Relaxed structures from a DFT study of Mg on Al's site at the intrinsic stacking fault on (111) in AlN (F-43m)

They can include metastable forms, forms that only their symmetry keeps from distorting, and reference structures, such as a clean host or a free molecule. Many lattices were held, and may come from another functional. Learned potentials proposed many of the starting structures, and made any amorphous part.

A periodic cell with the fault and a point defect at one site (131 Al, 1 Mg and 132 N atoms, charge -1), relaxed in r2SCAN:
264
Lattice="9.2651 -5.3492 0 0 10.6984 0 0 0 27.6933" pbc="T T T"
Al 4.634 -2.675 0.015
Al 7.722 -2.675 0.015
Al 0.001 -0.001 0.014
Al 3.089 0 0.015
Al 6.178 -0.001 0.014
Al 1.545 2.674 0.015
Al 4.633 2.674 0.015
Al 7.722 2.674 0.015
Al 0.001 5.349 0.015
Al 3.089 5.349 0.014
Al 6.178 5.349 0.015
Al 1.545 8.023 0.015
N 4.633 -2.675 1.908
N 7.722 -2.675 1.908
N 0.001 -0.001 1.908
N 3.089 0 1.908
N 6.178 -0.001 1.908
N 1.545 2.674 1.908
N 4.633 2.674 1.908
N 7.722 2.674 1.908
N 0.001 5.349 1.908
N 3.089 5.349 1.908
N 6.178 5.349 1.908
N 1.545 8.023 1.908
Al 6.178 -3.567 2.537
Al 1.545 -0.892 2.537
Al 4.633 -0.892 2.537
Al 7.722 -0.892 2.537
Al 0.001 1.782 2.537
Al 3.089 1.783 2.537
Al 6.178 1.782 2.537
Al 1.545 4.457 2.537
Al 4.633 4.457 2.537
Al 7.722 4.457 2.537
Al 0.001 7.132 2.537
Al 3.089 7.132 2.537
N 6.177 -3.567 4.427
N 1.545 -0.892 4.427
N 4.633 -0.892 4.427
N 7.722 -0.892 4.427
N 0.001 1.782 4.427
N 3.089 1.783 4.427
N 6.177 1.783 4.427
N 1.545 4.457 4.427
N 4.633 4.457 4.427
N 7.721 4.457 4.427
N 0.001 7.132 4.427
N 3.089 7.132 4.427
Al 7.722 -4.458 5.059
Al 3.089 -1.783 5.06
Al 6.177 -1.784 5.059
Al 1.545 0.891 5.059
Al 4.633 0.891 5.059
Al 7.721 0.891 5.059
Al 0.001 3.565 5.06
Al 3.089 3.566 5.059
Al 6.177 3.565 5.06
Al 1.545 6.24 5.059
Al 4.633 6.24 5.059
Al 0.001 8.915 5.059
N 7.722 -4.458 6.946
N 3.089 -1.783 6.947
N 6.177 -1.784 6.946
N 1.545 0.891 6.946
N 4.633 0.891 6.946
N 7.721 0.891 6.946
N 0.001 3.565 6.947
N 3.089 3.566 6.946
N 6.177 3.565 6.947
N 1.544 6.24 6.946
N 4.633 6.239 6.946
N 0.001 8.915 6.946
Al 7.721 -2.674 7.581
Al 0.001 -0.001 7.582
Al 3.089 0 7.583
Al 6.177 -0.001 7.582
Al 1.546 2.673 7.583
Al 4.632 2.674 7.583
Al 7.722 2.675 7.582
Al 0 5.349 7.582
Al 3.089 5.349 7.582
Al 6.178 5.349 7.582
Al 1.545 8.022 7.582
Al 4.633 8.022 7.581
N 7.719 -2.673 9.466
N 0.001 0 9.466
N 3.089 0.001 9.467
N 6.177 0 9.466
N 9.263 0 9.466
N 1.546 2.673 9.467
N 4.632 2.673 9.467
N 7.723 2.676 9.466
N 3.089 5.348 9.466
N 6.18 5.349 9.466
N 1.545 8.02 9.466
N 4.632 8.02 9.466
Al 6.177 -3.567 10.107
Al 9.264 -3.565 10.103
Al 4.632 -0.894 10.103
Al 7.72 -0.891 10.108
Al 3.089 1.782 10.117
Al 6.179 1.784 10.103
Al 1.542 4.457 10.103
Al 4.635 4.457 10.103
Al 7.723 4.458 10.108
Al 0 7.132 10.107
Al 3.089 7.13 10.109
Al 1.546 9.804 10.103
N 6.177 -3.567 11.99
N 9.257 -3.562 11.98
N 4.633 -0.902 11.98
N 7.719 -0.891 11.994
N 3.089 1.782 12.002
N 6.185 1.787 11.98
N 1.536 4.462 11.98
N 4.641 4.462 11.98
N 7.723 4.458 11.995
N 0 7.132 11.99
N 3.089 7.129 11.995
N 1.545 9.796 11.98
Al 7.722 -4.456 12.632
Al 3.089 -1.781 12.628
Al 6.175 -1.784 12.632
Al 1.531 0.883 12.634
Al 4.646 0.883 12.634
Al 7.721 0.893 12.632
Al 0.002 3.564 12.628
Al 3.089 3.581 12.634
Al 6.175 3.564 12.628
Al 1.543 6.239 12.632
Al 4.634 6.239 12.632
Al 0.002 8.914 12.632
N 3.089 -1.782 14.51
N 6.191 -1.801 14.511
N 1.433 0.827 14.466
N 4.744 0.827 14.466
N 7.743 0.888 14.511
N 9.252 3.548 14.511
N 0.002 3.565 14.51
N 6.176 3.565 14.51
N 3.089 3.694 14.466
N 7.699 6.237 14.511
N 1.537 6.261 14.511
N 4.641 6.261 14.511
Al 6.177 -3.566 15.132
Al 9.261 -3.581 15.12
Al 4.648 -0.889 15.12
Al 7.725 -0.894 15.124
Mg 3.089 1.782 15.112
Al 6.182 1.768 15.12
Al 1.555 4.468 15.12
Al 4.623 4.469 15.12
Al 7.718 4.455 15.124
Al 0 7.132 15.132
Al 3.089 7.136 15.124
Al 1.53 9.809 15.12
N 6.177 -3.566 17.021
N 9.261 -3.568 17.017
N 4.637 -0.895 17.017
N 7.723 -0.893 17.015
N 6.182 1.781 17.017
N 1.544 4.462 17.017
N 4.634 4.462 17.017
N 7.72 4.456 17.015
N 0.001 7.132 17.021
N 3.089 7.134 17.015
N 1.541 9.804 17.017
N 3.089 1.783 17.138
Al 7.723 -4.459 17.625
Al 3.089 -1.778 17.619
Al 6.178 -1.782 17.625
Al 1.553 0.896 17.634
Al 4.625 0.896 17.635
Al 7.721 0.89 17.625
Al 0.005 3.563 17.619
Al 3.089 3.556 17.634
Al 6.172 3.563 17.619
Al 1.546 6.24 17.625
Al 4.632 6.24 17.625
Al 0 8.916 17.625
N 3.089 -1.781 19.526
N 6.182 -1.785 19.529
N 1.533 0.884 19.547
N 4.646 0.884 19.548
N 7.725 0.888 19.528
N 0.003 3.565 19.526
N 3.089 3.58 19.548
N 6.176 3.565 19.526
N 9.262 3.565 19.528
N 1.546 6.245 19.528
N 4.632 6.245 19.528
N 7.719 6.238 19.528
Al 4.634 -2.671 20.143
Al 7.725 -2.677 20.143
Al 3.089 0.004 20.145
Al 1.548 2.672 20.145
Al 4.63 2.672 20.145
Al 7.719 2.672 20.143
Al 0.004 5.347 20.143
Al 6.174 5.347 20.143
Al 1.545 8.027 20.143
Al 6.183 -0.003 20.151
Al 9.261 5.346 20.151
Al 3.089 5.355 20.151
N 4.634 -2.673 22.046
N 7.723 -2.676 22.046
N 7.72 2.673 22.046
N 0.003 5.348 22.046
N 6.176 5.348 22.046
N 1.545 8.025 22.046
N 3.089 -0.001 22.051
N 6.182 -0.003 22.053
N 1.545 2.675 22.051
N 4.634 2.675 22.051
N 9.261 5.346 22.053
N 3.089 5.354 22.053
Al 6.178 -3.566 22.664
Al 1.544 -0.891 22.667
Al 4.634 -0.891 22.667
Al 7.725 -0.894 22.667
Al 0.001 1.782 22.667
Al 3.089 1.783 22.667
Al 6.177 1.782 22.667
Al 1.546 4.458 22.667
Al 4.632 4.458 22.667
Al 7.719 4.456 22.667
Al 0.001 7.132 22.664
Al 3.089 7.136 22.667
N 6.178 -3.566 24.564
N 1.545 -0.892 24.567
N 4.634 -0.892 24.567
N 7.723 -0.893 24.567
N 0.001 1.782 24.567
N 3.089 1.783 24.567
N 6.178 1.782 24.567
N 1.545 4.458 24.567
N 4.633 4.458 24.567
N 7.72 4.456 24.567
N 0.001 7.132 24.564
N 3.089 7.134 24.567
Al 7.721 -4.458 25.187
Al 3.089 -1.782 25.188
Al 6.178 -1.784 25.187
Al 1.545 0.891 25.188
Al 4.634 0.891 25.188
Al 7.722 0.891 25.187
Al 0.002 3.565 25.188
Al 3.089 3.566 25.188
Al 6.177 3.565 25.188
Al 1.545 6.241 25.187
Al 4.633 6.241 25.187
Al 0 8.915 25.187
N 7.722 -4.458 27.083
N 3.089 -1.783 27.084
N 6.178 -1.784 27.083
N 1.545 0.891 27.084
N 4.634 0.891 27.084
N 7.722 0.891 27.083
N 0.001 3.565 27.084
N 3.089 3.566 27.084
N 6.178 3.565 27.084
N 1.545 6.24 27.083
N 4.634 6.241 27.083
N 0.001 8.915 27.083

A periodic cell with the fault and a point defect at one site (131 Al, 1 Mg and 132 N atoms, charge -1), relaxed in r2SCAN:
264
Lattice="9.2651 -5.3492 0 0 10.6984 0 0 0 27.6933" pbc="T T T"
Al 4.634 -2.674 0.015
Al 7.722 -2.674 0.015
Al 0.002 0.001 0.014
Al 3.09 0.001 0.014
Al 6.178 0.001 0.015
Al 1.546 2.675 0.014
Al 4.634 2.675 0.015
Al 7.723 2.675 0.015
Al 0.001 5.349 0.015
Al 3.09 5.35 0.015
Al 6.178 5.35 0.015
Al 1.546 8.024 0.015
N 4.633 -2.674 1.906
N 7.722 -2.674 1.906
N 0.001 0.001 1.905
N 3.089 0.001 1.904
N 6.178 0.001 1.906
N 1.545 2.675 1.905
N 4.634 2.676 1.906
N 7.722 2.675 1.906
N 0.001 5.35 1.906
N 3.09 5.35 1.906
N 6.178 5.35 1.906
N 1.545 8.024 1.906
Al 6.177 -3.565 2.539
Al 1.545 -0.891 2.537
Al 4.633 -0.891 2.537
Al 7.722 -0.891 2.539
Al 0.001 1.784 2.537
Al 3.09 1.784 2.537
Al 6.178 1.784 2.539
Al 1.545 4.458 2.537
Al 4.634 4.459 2.539
Al 7.723 4.459 2.537
Al 0.001 7.132 2.539
Al 3.09 7.132 2.539
N 6.177 -3.565 4.428
N 1.545 -0.891 4.425
N 4.632 -0.89 4.424
N 7.721 -0.891 4.428
N 0.001 1.784 4.425
N 3.089 1.784 4.425
N 6.178 1.784 4.428
N 1.545 4.457 4.424
N 4.634 4.459 4.428
N 7.723 4.459 4.424
N 0.001 7.132 4.428
N 3.089 7.132 4.428
Al 7.722 -4.457 5.062
Al 3.089 -1.782 5.062
Al 6.175 -1.781 5.062
Al 1.545 0.892 5.061
Al 4.633 0.892 5.062
Al 7.722 0.892 5.066
Al 0.001 3.566 5.062
Al 3.089 3.566 5.062
Al 6.18 3.568 5.062
Al 1.545 6.239 5.062
Al 4.633 6.241 5.066
Al 0.001 8.916 5.062
N 7.722 -4.457 6.946
N 3.088 -1.783 6.946
N 6.171 -1.78 6.945
N 1.545 0.892 6.944
N 4.633 0.893 6.946
N 0 3.566 6.946
N 3.089 3.566 6.946
N 6.183 3.57 6.946
N 1.545 6.235 6.946
N 0.001 8.915 6.946
N 7.721 0.892 6.953
N 4.633 6.241 6.953
Al 4.63 -2.673 7.589
Al 7.717 -2.672 7.58
Al 0.002 0.001 7.587
Al 3.087 0.001 7.587
Al 6.174 0.002 7.589
Al 1.545 2.673 7.587
Al 4.638 2.677 7.58
Al 7.724 2.677 7.589
Al 0 5.346 7.589
Al 3.089 5.346 7.589
Al 6.18 5.351 7.589
Al 1.545 8.019 7.58
N 7.706 -2.666 9.454
N 0.002 0.001 9.467
N 3.087 0.001 9.468
N 6.172 0.004 9.476
N 9.264 -0.006 9.476
N 1.544 2.673 9.467
N 4.648 2.683 9.454
N 7.727 2.677 9.476
N 3.09 5.343 9.476
N 6.182 5.353 9.476
N 1.544 8.006 9.454
N 4.627 8.026 9.476
Al 6.175 -3.56 10.112
Al 9.252 -3.559 10.112
Al 4.624 -0.887 10.115
Al 7.715 -0.893 10.112
Al 3.101 1.79 10.112
Al 6.179 1.789 10.112
Al 1.544 4.448 10.115
Al 4.639 4.456 10.112
Al 7.729 4.462 10.115
Al 0.004 7.128 10.112
Al 3.084 7.127 10.112
Al 1.544 9.792 10.112
N 9.16 -3.506 11.955
N 4.63 -0.891 12.005
N 7.705 -0.877 12.002
N 3.194 1.843 11.955
N 6.198 1.789 12.002
N 9.26 1.761 12.002
N 1.544 4.454 12.005
N 4.649 4.472 12.002
N 7.724 4.459 12.005
N 3.093 7.11 12.002
N 6.155 7.138 12.001
N 1.544 9.685 11.955
Al 7.717 -4.442 12.618
Al 6.171 -1.78 12.626
Al 9.249 -1.788 12.618
Mg 1.544 0.891 12.628
Al 4.636 0.907 12.618
Al 7.721 0.891 12.629
Al 3.104 3.561 12.618
Al 6.182 3.569 12.626
Al 1.544 6.233 12.626
Al 4.632 6.24 12.629
Al 0.012 8.903 12.618
Al 3.076 8.903 12.618
N 6.175 -1.783 14.517
N 9.261 -1.781 14.516
N 4.637 0.893 14.516
N 7.721 0.891 14.519
N 3.092 3.568 14.516
N 6.179 3.567 14.517
N 1.544 6.238 14.517
N 4.632 6.24 14.519
N 7.716 6.242 14.516
N 0 8.909 14.515
N 3.088 8.909 14.516
N 1.544 0.891 14.654
Al 6.177 -3.566 15.124
Al 1.544 -0.887 15.136
Al 4.627 -0.889 15.12
Al 7.721 -0.893 15.124
Al 0.005 1.779 15.136
Al 3.083 1.779 15.135
Al 6.176 1.783 15.124
Al 1.544 4.45 15.12
Al 4.633 4.456 15.124
Al 7.727 4.46 15.12
Al 0.001 7.132 15.124
Al 3.088 7.132 15.124
N 9.249 -3.558 17.034
N 4.631 -0.891 17.016
N 7.718 -0.89 17.017
N 3.104 1.791 17.034
N 6.18 1.784 17.017
N 1.544 4.455 17.016
N 4.635 4.459 17.017
N 7.722 4.458 17.016
N -0.001 7.128 17.017
N 3.089 7.128 17.017
N 6.174 7.133 17.016
N 1.544 9.788 17.034
Al 6.175 -1.783 17.621
Al 9.262 -1.782 17.626
Al 1.544 0.891 17.596
Al 4.636 0.892 17.626
Al 7.721 0.891 17.623
Al 3.091 3.567 17.626
Al 6.178 3.566 17.621
Al 1.544 6.238 17.621
Al 4.633 6.24 17.623
Al 7.718 6.241 17.626
Al 0 8.911 17.626
Al 3.089 8.911 17.626
N 3.092 -1.786 19.528
N 6.178 -1.784 19.524
N 1.545 0.891 19.515
N 4.636 0.89 19.528
N 7.721 0.891 19.525
N 0 3.569 19.528
N 3.089 3.569 19.528
N 6.176 3.565 19.524
N 9.263 3.563 19.528
N 1.545 6.241 19.524
N 4.633 6.24 19.525
N 7.718 6.239 19.528
Al 4.634 -2.675 20.144
Al 7.722 -2.676 20.143
Al 0.002 0 20.138
Al 3.087 0.001 20.138
Al 6.178 -0.002 20.144
Al 1.545 2.672 20.138
Al 4.632 2.674 20.143
Al 7.72 2.674 20.144
Al 0.001 5.35 20.144
Al 3.088 5.35 20.144
Al 6.176 5.348 20.144
Al 1.545 8.024 20.143
N 4.634 -2.675 22.044
N 7.722 -2.675 22.043
N 0.001 0 22.041
N 3.089 0 22.041
N 6.178 -0.001 22.044
N 1.545 2.674 22.041
N 4.634 2.674 22.043
N 7.721 2.674 22.044
N 0.001 5.35 22.044
N 3.089 5.35 22.044
N 6.177 5.348 22.044
N 1.545 8.024 22.043
Al 6.178 -3.567 22.665
Al 1.545 -0.891 22.663
Al 4.633 -0.891 22.664
Al 7.722 -0.892 22.665
Al 0.001 1.783 22.663
Al 3.089 1.783 22.663
Al 6.177 1.782 22.665
Al 1.545 4.457 22.664
Al 4.633 4.457 22.665
Al 7.722 4.458 22.664
Al 0.001 7.132 22.665
Al 3.089 7.133 22.665
N 6.178 -3.566 24.562
N 1.545 -0.891 24.561
N 4.633 -0.891 24.561
N 7.722 -0.892 24.562
N 0.001 1.783 24.561
N 3.09 1.783 24.561
N 6.178 1.783 24.562
N 1.545 4.457 24.561
N 4.634 4.458 24.562
N 7.722 4.458 24.561
N 0.001 7.132 24.562
N 3.089 7.132 24.562
Al 7.722 -4.457 25.186
Al 3.089 -1.783 25.186
Al 6.177 -1.783 25.187
Al 1.545 0.892 25.185
Al 4.633 0.892 25.186
Al 7.722 0.892 25.187
Al 0.001 3.566 25.186
Al 3.09 3.566 25.186
Al 6.178 3.566 25.187
Al 1.545 6.24 25.187
Al 4.634 6.241 25.187
Al 0.001 8.916 25.186
N 7.722 -4.457 27.08
N 3.089 -1.783 27.08
N 6.178 -1.782 27.08
N 1.546 0.892 27.079
N 4.634 0.892 27.08
N 7.722 0.892 27.08
N 0.001 3.566 27.08
N 3.09 3.567 27.08
N 6.179 3.567 27.08
N 1.545 6.241 27.08
N 4.634 6.241 27.08
N 0.002 8.916 27.08

A periodic cell with the fault and a point defect at one site (131 Al, 1 Mg and 132 N atoms, charge -1), relaxed in r2SCAN:
264
Lattice="9.2651 -5.3492 0 0 10.6984 0 0 0 27.6933" pbc="T T T"
Al 4.634 -2.676 0.014
Al 7.723 -2.677 0.015
Al 3.089 -0.001 0.015
Al 6.178 -0.002 0.014
Al 1.545 2.674 0.015
Al 4.632 2.673 0.015
Al 7.72 2.673 0.014
Al 0.001 5.349 0.014
Al 3.089 5.349 0.014
Al 6.177 5.347 0.014
Al 1.545 8.024 0.015
Al 0 10.697 0.015
N 4.633 -2.676 1.91
N 7.722 -2.676 1.911
N 0 -0.001 1.912
N 3.089 -0.001 1.912
N 6.177 -0.001 1.91
N 1.544 2.674 1.912
N 4.632 2.674 1.911
N 7.721 2.674 1.91
N 0 5.349 1.91
N 3.089 5.349 1.91
N 6.176 5.348 1.91
N 1.544 8.024 1.911
Al 6.177 -3.567 2.535
Al 1.544 -0.892 2.536
Al 4.633 -0.892 2.535
Al 7.722 -0.892 2.535
Al 0 1.782 2.536
Al 3.088 1.782 2.536
Al 6.177 1.782 2.535
Al 1.544 4.458 2.535
Al 4.632 4.457 2.535
Al 7.721 4.457 2.535
Al 0 7.132 2.535
Al 3.089 7.132 2.535
N 6.177 -3.567 4.428
N 1.544 -0.892 4.429
N 4.633 -0.892 4.429
N 7.721 -0.892 4.428
N 0 1.783 4.429
N 3.088 1.783 4.429
N 6.176 1.783 4.428
N 1.544 4.458 4.429
N 4.632 4.457 4.428
N 7.72 4.457 4.429
N 0 7.132 4.428
N 3.089 7.132 4.428
Al 7.721 -4.458 5.057
Al 3.089 -1.783 5.057
Al 6.177 -1.784 5.057
Al 1.544 0.891 5.058
Al 4.632 0.891 5.057
Al 7.721 0.891 5.056
Al 0 3.566 5.057
Al 3.088 3.566 5.057
Al 6.176 3.566 5.057
Al 1.544 6.241 5.057
Al 4.633 6.24 5.056
Al 0 8.915 5.057
N 7.721 -4.458 6.947
N 3.089 -1.783 6.947
N 6.177 -1.784 6.947
N 1.544 0.891 6.947
N 4.632 0.891 6.947
N 7.721 0.891 6.946
N 0 3.566 6.947
N 3.088 3.566 6.947
N 6.176 3.566 6.946
N 1.544 6.241 6.947
N 4.633 6.24 6.946
N 0 8.915 6.947
Al 4.633 -2.675 7.578
Al 7.721 -2.675 7.579
Al 0 0 7.579
Al 3.088 0 7.579
Al 6.177 0 7.578
Al 1.544 2.674 7.579
Al 4.632 2.674 7.579
Al 7.721 2.674 7.578
Al 0 5.349 7.578
Al 3.089 5.349 7.578
Al 6.177 5.349 7.577
Al 1.544 8.024 7.579
N 4.633 -2.675 9.464
N 7.722 -2.675 9.466
N 0 0 9.466
N 3.089 0 9.466
N 6.177 0 9.464
N 1.544 2.674 9.466
N 4.632 2.674 9.466
N 7.721 2.674 9.464
N 0 5.349 9.464
N 3.089 5.349 9.464
N 6.177 5.349 9.464
N 1.544 8.024 9.466
Al 6.177 -3.566 10.101
Al 1.544 -0.891 10.104
Al 4.633 -0.892 10.099
Al 7.721 -0.892 10.101
Al 0.001 1.782 10.104
Al 3.088 1.782 10.104
Al 6.177 1.783 10.101
Al 1.544 4.458 10.099
Al 4.633 4.457 10.101
Al 7.72 4.457 10.099
Al 0 7.132 10.101
Al 3.089 7.132 10.101
N 6.176 -3.566 11.985
N 1.545 -0.891 11.988
N 4.635 -0.893 11.982
N 7.72 -0.891 11.985
N 0.001 1.782 11.988
N 3.088 1.782 11.988
N 6.178 1.783 11.985
N 1.545 4.46 11.982
N 4.634 4.458 11.985
N 7.719 4.456 11.982
N 0.001 7.13 11.985
N 3.089 7.13 11.985
Al 3.091 -1.784 12.622
Al 6.178 -1.784 12.627
Al 1.545 0.891 12.638
Al 4.635 0.889 12.622
Al 7.721 0.891 12.626
Al 0.001 3.568 12.622
Al 3.088 3.568 12.622
Al 6.177 3.565 12.626
Al 9.263 3.565 12.622
Al 1.545 6.241 12.626
Al 4.633 6.24 12.626
Al 7.72 6.238 12.622
N 3.098 -1.789 14.49
N 6.18 -1.785 14.504
N 1.545 0.891 14.515
N 4.642 0.885 14.49
N 7.722 0.891 14.5
N 0.001 3.575 14.491
N 3.089 3.575 14.491
N 6.175 3.564 14.504
N 9.257 3.561 14.49
N 1.545 6.243 14.504
N 4.633 6.24 14.5
N 7.713 6.235 14.49
Al 9.253 -3.559 15.137
Al 4.632 -0.892 15.129
Al 7.724 -0.892 15.133
Al 3.102 1.79 15.137
Al 6.177 1.78 15.133
Al 1.545 4.455 15.129
Al 4.631 4.457 15.133
Al 7.723 4.458 15.129
Al -0.001 7.133 15.133
Al 3.091 7.133 15.133
Al 6.178 7.129 15.133
Al 1.545 9.791 15.137
N 9.155 -3.503 16.97
N 4.634 -0.893 17.011
N 7.709 -0.876 17.013
N 3.2 1.846 16.97
N 6.199 1.784 17.013
N 9.258 1.763 17.013
N 1.545 4.457 17.011
N 4.646 4.474 17.013
N 7.721 4.456 17.011
N 3.098 7.112 17.013
N 6.157 7.134 17.013
N 1.545 9.678 16.97
Al 7.717 -4.447 17.622
Al 6.176 -1.783 17.625
Al 9.254 -1.786 17.622
Mg 1.545 0.891 17.623
Al 4.638 0.902 17.622
Al 7.722 0.89 17.633
Al 3.101 3.564 17.622
Al 6.179 3.566 17.625
Al 1.545 6.238 17.625
Al 4.633 6.24 17.633
Al 0.008 8.904 17.622
Al 3.082 8.904 17.622
N 3.095 -1.785 19.53
N 6.182 -1.787 19.526
N 4.637 0.886 19.53
N 7.722 0.89 19.533
N 0.003 3.571 19.53
N 3.087 3.571 19.53
N 6.174 3.563 19.526
N 9.26 3.564 19.53
N 1.545 6.244 19.526
N 4.633 6.239 19.533
N 7.718 6.235 19.53
N 1.545 0.89 19.66
Al 4.635 -2.674 20.146
Al 7.729 -2.68 20.142
Al 6.177 -0.004 20.146
Al 4.626 2.669 20.142
Al 7.72 2.675 20.146
Al 0.003 5.349 20.146
Al 3.087 5.349 20.146
Al 6.178 5.346 20.146
Al 1.545 8.03 20.142
Al 0.009 0.003 20.163
Al 3.082 0.003 20.163
Al 1.545 2.665 20.163
N 7.724 -2.677 22.048
N 4.631 2.672 22.048
N 1.545 8.026 22.048
N 4.638 -2.677 22.05
N 3.102 -0.009 22.075
N 6.181 -0.005 22.05
N 1.545 2.688 22.075
N 7.717 2.672 22.05
N 6.174 5.345 22.05
N 9.253 5.341 22.075
N 0.002 5.352 22.05
N 3.088 5.352 22.05
Al 1.545 -0.889 22.671
Al 4.639 -0.896 22.675
Al 7.725 -0.894 22.665
Al 0.004 1.78 22.671
Al 3.086 1.78 22.671
Al 6.174 1.779 22.665
Al 1.545 4.463 22.675
Al 4.629 4.455 22.665
Al 7.716 4.453 22.675
Al 0 7.135 22.665
Al 3.09 7.135 22.665
Al 6.181 7.128 22.665
N 4.638 -0.896 24.576
N 7.724 -0.893 24.568
N 0 1.782 24.575
N 3.09 1.782 24.575
N 6.176 1.78 24.568
N 1.545 4.462 24.576
N 4.631 4.456 24.568
N 7.716 4.453 24.576
N 0 7.133 24.568
N 3.089 7.133 24.568
N 6.179 7.13 24.568
N 1.545 9.805 24.575
Al 3.09 -1.783 25.189
Al 6.181 -1.786 25.189
Al 1.545 0.89 25.19
Al 4.633 0.889 25.189
Al 7.722 0.89 25.185
Al 0.002 3.565 25.189
Al 3.088 3.565 25.189
Al 6.174 3.563 25.189
Al 1.545 6.244 25.189
Al 4.633 6.24 25.185
Al 7.722 6.238 25.189
Al -0.001 8.915 25.189
N 3.09 -1.784 27.088
N 6.179 -1.785 27.088
N 1.545 0.89 27.089
N 4.633 0.89 27.088
N 7.721 0.89 27.085
N 0.001 3.566 27.088
N 3.088 3.566 27.088
N 6.175 3.564 27.088
N 1.545 6.242 27.088
N 4.633 6.24 27.085
N 7.721 6.239 27.088
N 0 8.914 27.088
